According to r²SCAN with HSE06 band edges, Ti5Si3/Si (110), with Sr segregation (remark: this method failed its lab check) has an electron barrier of 0.19 eV and a hole barrier of 0.93 eV.

According to r²SCAN with HSE06 band edges, ZrMo2/SiGe (110) (remark: this method failed its lab check) has an electron barrier of 0.55 eV and a hole barrier of 0.49 eV.

At the r²SCAN with HSE06 band edges level, YRh5/ZnO (10-10) (remark: this method failed its lab check) shows an electron barrier of -0.15 eV and a hole barrier of 2.65 eV.

At the r²SCAN+rVV10 with HSE06 band edges level, K(110) on TiO2-ended SrTiO3(001) (cubic perovskite structure) shows an electron barrier of -0.11 eV.

At the r²SCAN+rVV10 with HSE06 band edges level, Ni3Se2 (01-12) [R32] on top of BaAgP (10-10) [P6_3/mmc] (remark: this method failed a lab check: a barrier's change between two metals on one substrate) shows an electron barrier of 0.66 eV and a hole barrier of 0.08 eV.

According to r²SCAN+rVV10 with HSE06 band edges, a 1T-TaS2 contact to single-layer WSe2 (remark: this method failed a lab check: a barrier's change between two contacts, against spectra) has an electron barrier of 1.518 eV and a hole barrier of 0.232 eV.

At the r²SCAN with HSE06 band edges level, CoSi2 on Si(111), with segregated H (remark: this method failed its lab check) shows an electron barrier of 0.62 eV and a hole barrier of 0.50 eV.

At the r²SCAN+rVV10 with HSE06 band edges level, TiSi2 (111) [Fddd] on top of MgF2 (100) [P4_2/mnm] (remark: this method failed a lab check: a barrier's change between two metals on one substrate) shows an electron barrier of 2.73 eV and a hole barrier of 6.91 eV.